Simulation summary

PtK2Te2 (space group #71) by DFT-HSE06 -> calculated Eg 1.53 eV
double perovskite ScNaCs2F6 by DD-r²SCANH with spin-orbit coupling -> calculated Eg 12.73 eV
Fe2LaSi2 (space group #139) by DFT-r2SCAN -> calculated Eg 0.00 eV
Cs3GeF7 (space group #221) by DFT-HSE06 -> calculated Eg 7.53 eV